cristobalite-like germanium(IV) selenide (space group I4̄2d), F(Se) defect, under the most favourable growth conditions for the dopant, Δμ_F = -3.32 eV and Δμ_Se = -0.42 eV relative to the elemental phases by r2SCAN+rVV10 with HSE06 band edges + a polaron self-interaction correction (remark: not checked against measurements) → E_f(q = 0, EF = E_VBM) 1.15 eV, formation energy with the Fermi level at midgap 1.15 eV
2H-tungsten(IV) selenide, Li(W) defect, under the most favourable growth conditions for the dopant, Δμ_Li = -2.13 eV and Δμ_W = -1.83 eV relative to the elemental phases by r2SCAN+rVV10 with HSE06 band edges (remark: not checked against measurements) → E_f(q = +1, EF = E_VBM) 3.33 eV, E_f(q = -2, EF = E_VBM) 4.79 eV, E_f(q = -3, EF = E_VBM) 6.37 eV
MgAl2O4 spinel (space group Fd-3m), In on Al's site, in the growth that favours it most, with chemical potentials relative to the elements of -0.02 eV for In and -3.81 eV for Al by r2SCAN with HSE06 band edges (remark: not checked against measurements) → E_f(q = 0, EF = E_VBM) 0.89 eV, E_f(q = -1, EF = E_VBM) 7.95 eV, E_f(q = -2, EF = E_VBM) 14.39 eV, formation energy with the Fermi level at midgap 0.89 eV
t-zirconium oxide, K(Zr) defect, under the most favourable growth conditions for the dopant, Δμ_K = -2.27 eV and Δμ_Zr = -8.96 eV relative to the elemental phases by r2SCAN with HSE06 band edges (remark: not checked against measurements) → E_f(q = -1, EF = E_VBM) 6.60 eV, E_f(q = -2, EF = E_VBM) 8.79 eV, E_f(q = -3, EF = E_VBM) 10.02 eV, formation energy with the Fermi level at midgap 1.45 eV
alpha-Al2O3 (space group R-3c), Er on Al's site, in the growth that favours it most, with chemical potentials relative to the elements of -8.33 eV for Er and -6.62 eV for Al by r2SCAN with HSE06 band edges (remark: the guest's 4f shell is frozen; not checked against measurements) → E_f(q = 0, EF = E_VBM) 2.83 eV, E_f(q = -1, EF = E_VBM) 11.36 eV, E_f(q = -2, EF = E_VBM) 19.54 eV, formation energy with the Fermi level at midgap 2.83 eV
dysprosium(III) oxide (space group Ia3̄), Pᵢ defect, with Δμ_P = 0 eV relative to the elemental phase by r2SCAN with HSE06 band edges (remark: a lower state may be missing; the guest's 4f shell is frozen; not checked against measurements) → E_f(q = +2, EF = E_VBM) -2.10 eV, E_f(q = +1, EF = E_VBM) 0.60 eV, E_f(q = 0, EF = E_VBM) 4.55 eV, E_f(q = -1, EF = E_VBM) 7.94 eV, E_f(q = -2, EF = E_VBM) 12.22 eV, E_f(q = -3, EF = E_VBM) 15.95 eV
ferroelectric lithium metatantalate, Ga(Ta) defect, μ_Ga − μ_Ga(elemental) = 0 eV, μ_Ta − μ_Ta(elemental) = 0 eV by r2SCAN with HSE06 band edges (remark: not checked against measurements) → E_f(q = -2, EF = E_VBM) 11.25 eV, formation energy with the Fermi level at midgap 5.82 eV
IGZO (space group R3m), W(Ga) defect, under the most favourable growth conditions for the dopant, Δμ_W = -0.36 eV and Δμ_Ga = -0.8 eV relative to the elemental phases by r2SCAN with HSE06 band edges (remark: not checked against measurements) → E_f(q = +2, EF = E_VBM) -3.61 eV
alpha-gallia (space group R3̄c), Asᵢ defect, using elemental reference phases for the atomic chemical potentials by HSE06 (remark: a lower state may be missing; the guest may have taken a host atom's site; an unsure finite-size correction; not checked against measurements) → E_f(q = +5, EF = E_VBM) -8.40 eV
paratellurite (tellurium(IV) oxide), Sn(Te) defect, under the most favourable growth conditions for the dopant, Δμ_Sn = -2.64 eV and Δμ_Te = 0 eV relative to the elemental phases by r2SCAN with HSE06 band edges (remark: not checked against measurements) → E_f(q = 0, EF = E_VBM) 2.09 eV, E_f(q = -1, EF = E_VBM) 4.45 eV, E_f(q = -2, EF = E_VBM) 6.85 eV, formation energy with the Fermi level at midgap 2.09 eV
ZB indium(III) arsenide, Pd(In) defect, under the most favourable growth conditions for the dopant, Δμ_Pd = -0.66 eV and Δμ_In = -0.51 eV relative to the elemental phases by r2SCAN+rVV10 with HSE06 band edges (remark: a lower state may be missing; not checked against measurements) → E_f(q = 0, EF = E_VBM) 2.19 eV, E_f(q = -1, EF = E_VBM) 2.75 eV, formation energy with the Fermi level at midgap 2.19 eV
h-BN (space group P63/mmc), interstitial Ta, in the growth that favours it most, with chemical potentials relative to the elements of -0.92 eV for Ta by r2SCAN+rVV10 with HSE06 band edges (remark: a lower state may be missing; an unsure finite-size correction; not checked against measurements) → E_f(q = +3, EF = E_VBM) 2.18 eV, E_f(q = +2, EF = E_VBM) 1.82 eV
ordered In₀.₁₂₅Al₀.₈₇₅N (space group Cm), Sb(Al) defect, ordered alloy, 2a site coordinated by 4 N at an average distance of 1.91 Å, Δμ_Sb = -0.5 eV and Δμ_Al = -3.06 eV relative to the elemental phases by r2SCAN with HSE06 band edges (remark: the defect may not keep this charge in a larger cell; not checked against measurements) → E_f(q = -2, EF = E_VBM) 13.19 eV, E_f(q = -3, EF = E_VBM) 18.36 eV
4H-SiC (space group P63mc), In on C's site, on the 2b site with 4 Si neighbours at a mean 1.88 Å, in the growth that favours it most, with chemical potentials relative to the elements of 0 eV for In and -0.59 eV for C by r2SCAN with HSE06 band edges (remark: not converged with the cell's size; the defect may not keep this charge in a larger cell; an unsure finite-size correction; not checked against measurements) → E_f(q = +5, EF = E_VBM) 5.71 eV
zincblende aluminium phosphide (space group F4̄3m), B(P) defect, under the most favourable growth conditions for the dopant, Δμ_B = -0.13 eV and Δμ_P = -1.49 eV relative to the elemental phases by r2SCAN with HSE06 band edges (remark: not checked against measurements) → E_f(q = 0, EF = E_VBM) 3.04 eV, E_f(q = -1, EF = E_VBM) 3.81 eV, E_f(q = -2, EF = E_VBM) 5.28 eV, formation energy with the Fermi level at midgap 2.67 eV
tetragonal perovskite barium titanium oxide, Si(Ba) defect, under the most favourable growth conditions for the dopant, Δμ_Si = -0.41 eV and Δμ_Ba = -2.16 eV relative to the elemental phases by r2SCAN with HSE06 band edges (remark: the perfect host is probably unstable at 0 K; not checked against measurements) → E_f(q = +2, EF = E_VBM) -2.96 eV, E_f(q = +1, EF = E_VBM) -0.18 eV, E_f(q = 0, EF = E_VBM) 3.07 eV, formation energy with the Fermi level at midgap 0.35 eV
zircon (ZrSiO₄), F(O) defect, under the most favourable growth conditions for the dopant, Δμ_F = -4.46 eV and Δμ_O = -4.53 eV relative to the elemental phases by r2SCAN with HSE06 band edges (remark: not checked against measurements) → E_f(q = +1, EF = E_VBM) -3.31 eV, E_f(q = -1, EF = E_VBM) 7.49 eV, formation energy with the Fermi level at midgap -0.09 eV
zincblende zinc(II) selenide (space group F4̄3m), Mg(Zn) defect, under the most favourable growth conditions for the dopant, Δμ_Mg = -1.24 eV and Δμ_Zn = 0 eV relative to the elemental phases by r2SCAN with HSE06 band edges (remark: not checked against measurements) → E_f(q = 0, EF = E_VBM) 0.12 eV, formation energy with the Fermi level at midgap 0.12 eV
2H-tungsten disulphide (space group P6₃/mmc), Sr(W) defect, using elemental reference phases for the atomic chemical potentials by HSE06 (remark: not converged with the cell's size; a hybrid suits this metal reservoir poorly; not checked against measurements) → E_f(q = 0, EF = E_VBM) 4.70 eV
ferroelectric orthorhombic hafnium dioxide, Taᵢ defect, using elemental reference phases for the atomic chemical potentials by HSE06 (remark: a lower state may be missing; an unsure finite-size correction; a hybrid suits this metal reservoir poorly; not checked against measurements) → E_f(q = +5, EF = E_VBM) -10.23 eV
ordered In₀.₇₅Al₀.₂₅As (space group P4̄3m), Mg(In) defect, ordered alloy, under the most favorable growth conditions for the defect, Δμ_Mg = -1.26 eV and Δμ_In = -0.66 eV relative to the elemental phases by r2SCAN+rVV10 with HSE06 band edges + a hydrogenic model with r2SCAN's band mass (remark: not checked against measurements) → E_f(q = 0, EF = E_VBM) 0.96 eV
CuAu-I Ga₀.₅Al₀.₅As, H(As) defect, ordered alloy, under the most favorable growth conditions for the defect, Δμ_H = -0.71 eV and Δμ_As = -0.9 eV relative to the elemental phases by r2SCAN with HSE06 band edges (remark: an unsure finite-size correction; not checked against measurements) → E_f(q = -3, EF = E_VBM) 8.28 eV
zinc-blende InP (space group F-43m), Sb on P's site, in the growth that favours it most, with chemical potentials relative to the elements of 0 eV for Sb and -0.3 eV for P by r2SCAN+rVV10 with HSE06 band edges (remark: not checked against measurements) → E_f(q = 0, EF = E_VBM) 0.38 eV, formation energy with the Fermi level at midgap 0.38 eV
Ge4Se3S (space group P-1), interstitial As, an ordered alloy, in the growth that favours it most, with chemical potentials relative to the elements of -0.16 eV for As by r2SCAN+rVV10 with HSE06 band edges (remark: a lower state may be missing; not checked against measurements) → E_f(q = +3, EF = E_VBM) 1.45 eV, E_f(q = +2, EF = E_VBM) 1.60 eV, E_f(q = +1, EF = E_VBM) 1.75 eV, E_f(q = 0, EF = E_VBM) 2.14 eV, E_f(q = -1, EF = E_VBM) 2.21 eV, E_f(q = -3, EF = E_VBM) 5.88 eV